Simulation summary

1. Bi2PoSe2 (R3m, #160), two-dimensional (2D) nanosheet, 1L nanosheet: HSE06+D3(BJ) (remark: doubtful) ionization energy 6.3 eV
2. rhombohedral barium bismuth oxide, (11-20) facet, 12.4 Å thick layer: vdW-DF2 ionization energy 5.4 eV
3. BeZn3S4 (I-42m, #121), (100) facet, 13.1 Å thick layer: r2SCAN+rVV10 ionization energy 6.7 eV
4. KInS (Cmcm), (001) surface, 15.0 Å film: hybrid DFT (HSE06) ionization energy 3.8 eV
5. CsY2TlSe4 (P-6m2, #187), (11-20) facet, 10.3 Å thick layer: hybrid DFT (HSE06) ionization energy 4.5 eV
6. ScSe2 (C2/m, #12), (001) facet, 15.7 Å thick layer: HISS ionization energy 6.0 eV
7. CdInSbSe (R3m, #160), (11-20) facet, 6.7 Å thick layer: hybrid DFT (HSE06) ionization energy 5.5 eV
8. BaMgGe (P213), (110) surface, 5.1 Å film: HSE12s ionization energy 2.5 eV
9. Pb4SnS3Se2 (Imm2, #44), (100) facet, 8.4 Å thick layer: DFT (PBEsol) ionization energy 4.6 eV
10. Cs2KRhCl6 (Fm-3m), (110) surface, 11.2 Å film: DFT (r2SCAN) ionization energy 5.8 eV
11. AgZnVO4, (100) slab, ca. 8 Å thick, outermost oxygen exchanged for selenium: DFT-LDA ionization energy 5.8 eV
12. Rb3Cd2Cl7 (I4/mmm), (100) surface, 7.8 Å film: DFT (r2SCAN) ionization energy 6.4 eV
13. Cs2GeSeTe (P21/m, #11), (010) facet, 4.4 Å thick layer: hybrid DFT (HSE06) ionization energy 3.2 eV
14. SrScAgSSe2 (Cmcm, #63), (110) facet, 3.8 Å thick layer: MS1 ionization energy 4.7 eV
15. CaCO3 (calcium carbonate) (P-1, #2), (001) facet, 12.5 Å thick layer: DFT-LDA ionization energy 6.0 eV
16. Hg2Zn3S4Se (I-4m2, #119), (100) facet, 5.9 Å thick layer: DFT (PBEsol) ionization energy 5.6 eV
17. CdInPSe (R3m), (11-20) surface, 10.5 Å film: hybrid DFT (HSE06) ionization energy 5.9 eV
18. FrCdI3 (C2/m, #12), (001) facet, 12.2 Å thick layer: DFT (PBEsol) ionization energy 5.8 eV
19. InGa2P3 (C2, #5), (100) facet, 17.7 Å thick layer: HLE17 ionization energy 6.5 eV
20. SbAlTe3 (P21/m, #11), (010) facet, 4.0 Å thick layer: HSE12s ionization energy 5.9 eV
21. SrCF (C2/m, #12), (010) facet, 4.1 Å thick layer: r2SCAN+rVV10 ionization energy 5.0 eV
22. HgZnS2 (Pna21, #33), (010) facet, 15.9 Å thick layer: HISS ionization energy 6.8 eV
23. weissbergite (TlSbS2) (P-1), (100) surface, 8.6 Å film: sX-LDA ionization energy 5.5 eV
24. Cu2Ge3O8 (C2/m, #12), (100) facet, 9.6 Å thick layer: DFT (r2SCAN) (remark: not the ground state) ionization energy 6.3 eV